DFT results

GGA-PBEsol gives Ti2Ga (Cmcm, No. 63) a N(E) within ~0.4 eV of EF of 1.048 states/eV per atom. GGA-PBEsol predicts that Pt on the Ti site (Pt_{Ti}) in Ti2AlC MAX phase (x_Pt = 6.25%) has a N(E) within ~0.4 eV of EF of 0.456 states/eV per atom. rev-vdW-DF2 predicts that Bi on the Se site (Bi_{Se}) in NbW3S7Se (P3m1, No. 156) (1/4 substitution) has a N(E) within ~0.4 eV of EF of 0.157 states/eV per atom. r²SCAN gives Ta2WCN2 (P3m1, No. 156) a N(E) within ~0.4 eV of EF of 0.101 states/eV per atom. optB86b-vdW predicts that Ag on the Pt site (Ag_{Pt}) in Hf2MoPt (Fm-3m, No. 225) (1/8 substitution) has a N(E) within ~0.4 eV of EF of 0.469 states/eV per atom. HSE gives the neutral Mg vacancy (V_{Mg}) in MgHfAl2 (P4/mmm, No. 123) (periodic cell with 32 atoms) a N(E) within ~0.4 eV of EF of 0.261 states/eV per atom. r²SCAN+D3(BJ) predicts that β-MgAgSb (P4/nmm, No. 129) has a N(E) within ~0.4 eV of EF of 0.121 states/eV per atom. r²SCAN+D3(BJ)-ATM predicts that In substituting for W (site 1 of 2) in SnW2MoS8 (Pmm2) (1 in 4) has a N(E) within ~0.4 eV of EF of 0.381 states/eV per atom. GGA-PBEsol predicts that Ga on the In site (Ga_{In}) in InSn (P-6m2, No. 187) (1/18 substitution) (remark: doubtful) has a N(E) within ~0.4 eV of EF of 0.489 states/eV per atom. r²SCAN gives HgSn3SbAs (P21/m) a N(E) within ~0.4 eV of EF of 0.441 states/eV per atom. HSE gives Ni on the Zn site (Ni_{Zn}) (site 1 of 3) in Mg3La2Zn3 (R3m, No. 160) (1/12 substitution) a N(E) within ~0.4 eV of EF of 0.361 states/eV per atom. r²SCAN gives Sb on the Sn site (Sb_{Sn}) in Sc3Pd2NiSn3 (P31m, No. 157) (1/9 substitution) a N(E) within ~0.4 eV of EF of 0.369 states/eV per atom.